{"formula": "the gas-phase dissociative ionization e⁻ + SnF(OH)3 → Sn(OH)3 + F⁺ + 2 e⁻", "xc": "PBE0-D3(BJ)//ωB97X-D3(BJ)", "remark": "not checked against measurements", "E_th (thermochemical, 0 K) [eV]": 22.07}
{"formula": "non-crystalline In–Ga–Zn oxide with [In]:[Ga]:[Zn] = 4:2:3", "case": "O atom (bonded to 1 In and 2 Ga; 2.94 Å from the defect) at an O vacancy holding one H (charge -1; as H on metal; the missing O was bonded to 2 In and 2 Zn; nearest metals In at 2.1 Å, Zn at 2.2 Å, Zn at 2.3 Å, In at 2.4 Å and In at 2.8 Å)", "xc": "DFT-r2SCAN", "remark": "not checked against measurements; a learned potential made the glass; it may ionize in a larger cell; metals trap two of the electrons, and in HSE06 such forms are almost never as stable as charge +1; without the cell's charged background, about 0.2 eV higher per unit of positive charge; with the core hole its sign may differ", "O 1s XPS binding energy shift (initial-state approximation) referenced to the mean of all O sites in the defect-free film [eV]": 0.36, "initial-state ΔBE(O 1s) vs. the same atom without the defect [eV]": -0.01}
{"formula": "Si(111) with one H atom bonded to every first-layer Si atom", "case": "reaction Si-H* + SiMe3(NMe2) → Si-SiMe3* + HNMe2 (ligand exchange on a hydrogen-ended surface), surface supercell of 1.15 nm²", "xc": "r²SCAN+rVV10", "ZPE shift of the forward reaction barrier, from the adsorbed state [eV]": 0.10, "zero-point energy correction to the transition-state energy relative to the separated reactants [eV]": 0.10, "ZPE contribution to the adsorption energy of the precursor state before reaction [eV]": 0.00, "ZPE contribution to the overall reaction energy, with reactants and products both at infinite separation [eV]": 0.11}
{"formula": "aqueous [WF7(OH)]²⁻", "case": "dodecahedral, singlet", "xc": "B3LYP-D4/C-PCM with 12 explicit outer waters", "average tungsten–fluorine bond length [Å]": 1.990, "mean W–O(hydroxido) bond length [Å]": 1.894, "n_HB donated to outer-shell waters": 1, "number of hydrogen bonds accepted from outer-sphere water molecules": 7}
{"formula": "(001)-oriented SrVO3/P4mm-BaTiO3/SrVO3 heterostructure with VO2-terminated electrodes under short-circuit boundary conditions", "case": "17 cation planes thick, ending in BaO, cubic perovskite SrVO3 strained to fit the film, abrupt single-domain model, planes counted from the interface that the polarization points away from", "xc": "r²SCAN+rVV10", "remark": "not checked against measurements", "layer-averaged cation Bader charge (cation layer 1) [e]": 1.57, "layer-averaged cation Bader charge (cation layer 2) [e]": 2.29, "layer-averaged cation Bader charge (cation layer 3) [e]": 1.56, "layer-averaged cation Bader charge (cation layer 4) [e]": 2.30, "layer-averaged cation Bader charge (cation layer 5) [e]": 1.56, "layer-averaged cation Bader charge (cation layer 6) [e]": 2.30}
{"formula": "threefold-coordinated Ga atom with one dangling bond and three N neighbours, near the interface between SiO2 and the polar faces of GaN", "case": "0.7 Å into the GaN from interface 1, the Ga face, (0001), of GaN against SiO2, total charge 0, reaction: Ga• + H2O → Ga-OH + H", "xc": "r²SCAN+rVV10", "remark": "one path at one site in one model; the released atom ends up bonded, not free; the end is hardly a minimum; the end differs between HSE06 and r2SCAN; not checked against measurements", "E_FS relative to neutral DB + H2O(g) [eV]": -0.05}
{"formula": "an isolated pair of neutral Na and As atoms", "case": "lowest electronic state found, head-on collision, by centre-of-mass energy", "xc": "scalar-relativistic MP2", "remark": "not checked against measurements", "closest-approach distance at 1 eV [Å]": 2.025, "closest-approach distance at 3 eV [Å]": 1.823, "closest-approach distance at 10 eV [Å]": 1.480, "closest-approach distance at 30 eV [Å]": 1.161, "closest-approach distance at 100 eV [Å]": 0.886, "closest-approach distance at 300 eV [Å]": 0.671}
{"formula": "am-InGaZnO4", "case": "O atom (bonded to 1 In, 1 Ga and 1 Zn; 3.76 Å from the defect) at interstitial H (charge -1; as H on metal; nearest metals In at 1.9 Å, In at 2.0 Å, Zn at 3.3 Å, Zn at 3.3 Å and Ga at 3.3 Å)", "xc": "HSE06 on r²SCAN geometries", "remark": "such values missed their lab check; a learned potential made the glass; usually not the lowest form at this charge", "¹⁷O QCC (C_Q) [MHz]": 6.22}
{"formula": "isolated He⁰–La⁰ atom pair", "case": "lowest electronic state found, relative to the separated-atom limit", "xc": "scalar-relativistic CCSD(T)", "remark": "not checked against measurements", "interaction energy at a separation of 0.1 Å [eV]": 7567.6, "interaction energy at a separation of 0.125 Å [eV]": 5247.3, "interaction energy at a separation of 0.15 Å [eV]": 3847.7, "interaction energy at a separation of 0.2 Å [eV]": 2284.5, "interaction energy at a separation of 0.25 Å [eV]": 1450.2, "interaction energy at a separation of 0.3 Å [eV]": 965.0}
{"formula": "water-induced Si–O bond scission in aqueous Si(OH)3-OSi(OH)3 (a molecular model of SiO2)", "case": "extra explicit H2O: 2, medium: pure water, mechanism: associative", "xc": "ωB97M-V/SMD//B3LYP-D4", "remark": "this method missed its lab check", "ΔG of the reactant complex vs. separated reactants (25 °C) [kJ/mol]": 0.8, "ΔG for forming the first intermediate, an adduct, from the separate reactants at 25 °C [kJ/mol]": 56.7, "G_rel of intermediate 2 (adduct, 25 °C, reference: reactants at infinite separation) [kJ/mol]": 88.4, "G(TS3, Si-O breaking + H transfer) − G(separated reactants) at 25 °C [kJ/mol]": 88.5, "relative free energy of the product complex (PC) at 25 °C, with the sum of the isolated reactants set to zero [kJ/mol]": 20.4}
{"formula": "the aqueous cleavage of the Ga-O bond of Ga(OH)2(H2O)-OGa(OH)2(H2O) (a cluster model of Ga2O3) by acetic acid", "case": "3 further explicit waters, etchant at 1 mol/L, a path on which the metal first binds the new group", "xc": "B3LYP-D4/C-PCM", "remark": "this method missed its lab check; the metal has fewer neighbors than in many solids, so may react far more easily than its film; the metal may hold too few waters; ωB97M-V's barriers on metals are below measured ones; forms with a further bridge, which can be much lower, were left out", "ΔG(lower → upper point) at T = 25 °C using the barrier-determining pair from ωB97M-V [kJ/mol]": 38.0}
{"formula": "bare WC(0001), ending in W", "case": "inhibitor layer of aniline (bound by aniline → C6H6N* + ½ H2), 0.88 nm² supercell, coverage of 1.1 molecules/nm²", "xc": "r²SCAN+rVV10", "remark": "another form of the layer is likelier", "mean d(N-W) of the bonds to the surface [Å]": 2.31, "mean d(C-W) of the bonds to the surface [Å]": 2.32, "mean Bader charge summed over the atoms of a molecule's largest adsorbed fragment [e]": -1.53, "Δμ_z of the cell relative to the uninhibited surface, with z along the outward normal and positive meaning positive end outward [e Å]": 0.67}
{"formula": "dissociation of gaseous CF into C and F atoms", "xc": "ωB97M-V//ωB97X-D3(BJ)", "remark": "not checked against measurements", "bond dissociation energy D_0 [eV]": 5.74}
{"formula": "non-crystalline In–Ga–Zn oxide with [In]:[Ga]:[Zn] = 5:1:6", "case": "O atom (bonded to 1 In and 3 Zn; 2.81 Å from the defect) at interstitial H (charge -1; as H on metal; nearest metals Zn at 1.7 Å, Zn at 1.7 Å, Zn at 1.8 Å, In at 2.9 Å and Zn at 3.3 Å)", "xc": "DFT-r2SCAN", "remark": "such values missed their lab check; a learned potential made the glass; usually not the lowest form at this charge; includes a lasting rearrangement of the glass", "¹⁷O QCC (C_Q) [MHz]": -3.62, "η (EFG)": 0.46}
{"formula": "In single atom on defective free-standing 1H-TaS2 monolayer with one missing Ta atom", "xc": "rev-vdW-DF2", "remark": "the same calculation in r2SCAN+rVV10 missed its lab check; the highest hop lies on one face, not in the crossing", "penetration transition-state energy vs. free atom [eV]": -2.71, "relative energy of the pass-through transition state (zero: In atom in its bulk) [eV]": -0.28, "E_TS for penetration vs. adatom on the pristine sheet [eV]": 0.48}
{"formula": "gas-phase dissociation AgCl(PMe3) → Ag(PMe3) + Cl", "xc": "B2GP-PLYP-D3(BJ)//ωB97X-D3(BJ)", "remark": "not checked against measurements", "bond dissociation energy D_0 [eV]": 4.54}
{"formula": "bare NiSi(010), in the setting Pnma, whose b is the shortest axis", "case": "MoCl5 adsorbed on a full inhibitor layer of aniline (bound by aniline → C6H6N* + H*; 2.7 per nm²), less one molecule per cell,, 1.13 nm² cell", "xc": "r²SCAN+rVV10", "remark": "not checked against measurements; includes a rearrangement of the surface; the slab has a lower form", "non-dissociative adsorption energy (negative if bound) [eV]": -3.46}
{"formula": "Ti at the (11-21)[1-100] symmetric tilt grain boundary in hcp Ru", "case": "substituting for Ru, 1.19 solute atoms per nm²", "xc": "DFT-r2SCAN", "shortest Ti–Ru interatomic distance [Å]": 2.54, "Bader charge of the Ti solute [e]": 1.45, "segregation-induced normal expansion of the grain boundary, relative to the undecorated boundary [Å]": 0.00}
{"formula": "3C-SiC", "sg": "F-43m", "case": "Hf on Si's site, with the pure elements as reservoirs", "xc": "rev-vdW-DF2 with HSE06 band edges", "remark": "not checked against measurements", "defect formation energy with E_F halfway between the VBM and CBM [eV]": 2.01, "favored charge state for the Fermi level at the gap center [e]": 0.00}
{"formula": "methylated amorphous SiO2 (a model of SiOCH), with 2.8 Si-CH3 and 1.4 OH per nm²", "case": "reaction O-[C5H10F3Si]* + Ru(EtCp)2 → O-Ru(EtCp)* + [C5H10F3Si]EtCp (Ru(EtCp)2 = bis(ethylcyclopentadienyl)ruthenium) at a full inhibitor layer of (dimethylamino)dimethyl(3,3,3-trifluoropropyl)silane (bound by SiMe2(C2H4CF3)(NMe2) + H* → SiC5H10F3* + C2H7N; 0.7 per nm²), 1.45 nm² cell", "xc": "optB88-vdW//r²SCAN+rVV10", "remark": "not checked against measurements; one patch of a glass that a learned potential made; the slab may have a lower form", "reaction energy with the products still adsorbed, referenced to the separated reactants [eV]": 2.04, "ΔE, separated reactants → separated products [eV]": 3.49}
{"formula": "H:Si(110) surface", "case": "neutral Sn atom on Si's site, simulation cell of area 1.25 nm²", "xc": "HSE06-D3(BJ)//r²SCAN+rVV10", "remark": "its k-points omit Γ, so the gap may be too wide", "theoretical gap of the thin slab with its surface states (with Sn in the sixth atomic layer) [eV]": 1.89, "highest occupied level of the slab (with Sn in the sixth atomic layer, relative to vacuum) [eV]": -5.22, "lowest unoccupied level of the slab (with Sn in the sixth atomic layer, relative to vacuum) [eV]": -3.33}
{"formula": "BiO⁺ formation from gas-phase BiOF (e⁻ + BiOF → BiO⁺ + F + 2e⁻)", "xc": "B2GP-PLYP-D3(BJ)//ωB97X-D3(BJ)", "remark": "not checked against measurements", "E_th (thermochemical, 0 K) [eV]": 11.90}
{"formula": "H impurity in a Σ5(001) twist boundary of FCC Rh", "case": "interstitial segregant, 2.77 atoms/nm² of boundary", "xc": "PBEsol + Landauer transport", "remark": "the same calculation in r2SCAN missed its lab check on pure metals' clean boundaries; may not be converged", "additional specific resistance due to the solute [fΩ m²]": 0.019, "area-normalized resistance [fΩ m²]": 0.440, "mean electron reflectance [%]": 51.0, "ballistic Landauer conductance per unit area [×10¹⁵ S/m²]": 1.158}
{"formula": "elementary step CHCHCO* + * → CCHCO* + H* on Co(0001)", "xc": "RPBE//rev-vdW-DF2", "forward activation barrier from the adsorbed reactant [eV]": 0.63}